Simulation summary

Formula	Space group	Theory	Remark	Conduction-band effective mass [mₑ]
RbK₃Na₂As₂	P3m1, no. 156	N12-SX	-	0.13
CsNa₂Au₃Bi₂	R3̄m, no. 166	r2SCAN meta-GGA	doubtful: the gap is so narrow that the bands may be inverted	0.05
Al8P4As3Sb	P3m1	r2SCAN meta-GGA	-	0.39
Mg2SiSe4	I-42m	HSE06 hybrid DFT	-	0.24
In₂Ga₅AlP₈	P3m1, no. 156	HSE06 hybrid DFT	-	0.20
rubidium dibromoiodate	P6₃/mmc, no. 194	r2SCAN meta-GGA	-	0.89
NaBTiO₄	I4̄, no. 82	LDA+U	doubtful	1.85
CdZnSi2P4	I-4	r2SCAN+D3(BJ)	-	0.42
Li5Br4F	R-3m	r2SCAN meta-GGA	-	0.65
CsZnCdBO₃Cl₂	R3, no. 146	LDA+U	-	0.51
MgCu₂HfTe₄	I4̄2m, no. 121	DFT (PBEsol)	-	0.43
LiK2BiBr6	R3	WC	-	0.76
KBO2	C2/m	MVS	-	0.54
Cs2KMoBrF5	I4mm	DFT (PBEsol)	-	4.06
ordered TlBr₀.₆I₀.₄	C2/m, no. 12	DFT-LDA	-	0.24
CdZn₂SeTe₂	I4̄m2, no. 119	TASK	-	0.14
AuRhSe₂	R3̄m, no. 166	r2SCAN meta-GGA	-	0.28
As2SSe2	R-3m	rVV10	doubtful: the gap is so narrow that the bands may be inverted	0.11
Li₆Br₂ICl₃	P1, no. 1	r2SCAN+D3(BJ)	-	0.46
caesium azide	R3̄m, no. 166	DFT (PBEsol)	-	0.83
LaSH	P63/mmc	MVS	-	0.42
lithium silicofluoride	P3̄1m, no. 162	DFT (PBEsol)	-	0.70
Sr₂BiTaO₆	R3̄, no. 148	SG4	doubtful	0.77
InAl5AsSb5	P3m1	rSCAN	-	0.11